Simulation summary

According to SevenNet-0+D3(BJ) (machine-learned potential), cobalt gallate (No. 227) (+2% strain applied along the [110] axis) has a volume of 10.7 Å3/atom.
According to vdW-DF-cx, MoReS4 (No. 160) has a near-Fermi-level density of states (DOS, window half-width ≈ 0.2 eV) of 0.648 states/eV per atom.
At the GGA-PBE level, Pb2MgMoO6 (I4/m) (-2% biaxial strain in the (001) plane) shows a mh* (harmonic average over directions) of 0.478 m₀, an energy relative to the unstrained structure of 6.150 meV/atom and a direction-averaged in-plane stress σip (positive for tension) of -3.690 GPa.
At the GGA-PBE level, LaTiTaO6 (P312) shows a formation enthalpy of -3.21 eV per atom.
At the SCAN level, ordered Ge0.875Si0.125 (No. 12) (biaxially strained by +1% in the (001) plane) shows a calculated band-gap energy of 0.26 eV.
According to GGA-PBEsol, ordered Ga0.75Al0.25P (No. 156) (-2% strain applied along the [0001] axis) has a lowest zone-center optical phonon frequency (negative if imaginary) of 58.10 1/cm.
At the GGA-PBE level, RuNiGe2 (No. 4) (at a pressure of 12 GPa) shows a lattice parameter a of 4.672 Å, a length of lattice vector b of 4.726 Å, a c of 4.699 Å, a mass density of 9.764 g/cm3, a mean nearest-neighbour (NN) spacing of 2.422 Å and a shortest Ru–X distance (X in the first shell) of 2.426 Å.
According to SevenNet-0 (machine-learned potential), ordered Hf0.5Zr0.5GeO4 (No. 12) has a formation enthalpy of -2.37 eV per atom.
According to PBE+SOC, L10 PtPd (biaxially strained by +0.75% in the (001) plane) has a near-Fermi-level density of states (DOS, window half-width ≈ 0.2 eV) of 1.645 states/eV per atom and a mean carrier speed at the Fermi energy of 3.081 10⁵ m/s.
According to HSE, a two-dimensional crystal of Hf2SnS6 has a calculated minimum direct band gap of 2.467 eV.
According to GGA-PBE, zinc metasilicate (No. 72) (-1.2% strain applied along the [001] axis) has an average electron effective mass of 0.46 m₀.
At the r²SCAN+rVV10 level, ordered GeHf0.5Ti0.5O3 (No. 225) (remark: doubtful) shows a mh* (harmonic average over directions) of 1.520 m₀.
According to LDA+U, BiMn2ScO6 (R3) has a volume of 11.3 Å3/atom.
According to rev-vdW-DF2, Sn5O6 (No. 14) (+1.2% strain applied along the [001] axis) has a volume of 18.0 Å3/atom.
According to GGA-PBEsol, AuSbSSe (No. 160) (at a pressure of 1 GPa) has a lattice parameter a of 4.080 Å, a c of 22.73 Å, a mass density of 6.533 g/cm3, a mean nearest-neighbour (NN) spacing of 2.399 Å, a shortest Se–X distance (X in the first shell) of 2.373 Å and a longest Se–neighbour distance in the first coordination sphere of 2.373 Å.
According to DFT-LDA, HgCdSeTe (Pmm2) (-1.5% biaxial strain in the (010) plane) has a volume of 30.3 Å3/atom.